DFT results

| compound | space group | system | theory | CBM depth below vacuum [eV] |
|---|---|---|---|---|
| GeSi5 | No. 44 | (010) surface, slab thickness 11.6 Å, H-passivated | PBEsol | 3.72 |